DFT results

La7Pt3 (P63mc) | DFT-r2SCAN | compression modulus 48 GPa
MnGaN2 (Pna21, #33) | DFT-r2SCAN | density 5.51 g/cm^3 | energy relative to competing phases 198 meV atom⁻¹ | cohesive energy (E_coh) 4.33 eV/atom
Pd5Au2O8(100) surface (P21/c, #14) | DFT-r2SCAN | electron work function 6.0 eV
BaBi2O4 (R-3m, #166) | HSE06+D3 | V/N 20 Å³ per atom
orpiment (As2S3), temperature: 600, bands: hse06, doping: 21 | Boltzmann transport at a constant relaxation time (r²SCAN's bands fitted to HSE06's, with spin-orbit coupling) | S (p-type, 10²¹ cm⁻³, 600 K, constant τ) 105 μV/K | hole conductivity effective mass at p = 10²¹ cm⁻³ and 600 K 1.78 mₑ | p-type Fermi surface complexity factor Nv*K* (10²¹ cm⁻³, 600 K) 1.1 | peak thermoelectric power factor (PF) for holes at 600 K with a constant relaxation time of 10 fs 20.2 μW/(cm K²) | best-axis power factor S²σ at optimal hole doping at 600 K for a relaxation time of 10 fs 36.7 μW/(cm K²) | p-type PF_best/PF_worst at 600 K and the optimal doping for the best axis 3.1
ScCuBe4 (Cmmm) | DFT-r2SCAN | ρ(300 K) 11 micro-ohm cm
Ga4Si2As2TeSe3 (P3m1, #156) | optB88-vdW | density 4.59 g/cm^3 | energy relative to competing phases 39 meV atom⁻¹
TlYTe2 (R-3m, #166) | r²SCAN+rVV10 | formation energy -1.2 eV/atom
MgGeTeO6(210) surface (P42nm, #102) | DFT-r2SCAN (remark: may be polar) | surface energy σ 1.5 J m-2
Ga2Ti2O7 (C2/m, #12), temperature: 300 | DFT-HSE06 | largest principal value of the lattice thermal conductivity tensor at room temperature (HSE06, phonon BTE) 10.56 W/(m·K) | κL,avg (300 K, isotopically pure, BTE, HSE06) 5.92 W/(m·K) | Γ_4ph/Γ_total of heat-carrying modes (300 K, BTE, HSE06) 7.8 % | phonon mean free path at 50% cumulative lattice thermal conductivity at room temperature (BTE, HSE06) 28.7 nm | κL along a at room temperature (HSE06, BTE) 4.41 W/(m·K) | κph,b (300 K, HSE06 BTE) 10.56 W/(m·K)
GeSi8 (P21/m, #11) | DFT-HSE06 | net spin moment 0.0 μB per atom
Sc4GeS3 (R-3m) | DFT-r2SCAN | net spin moment 0.0 μB per atom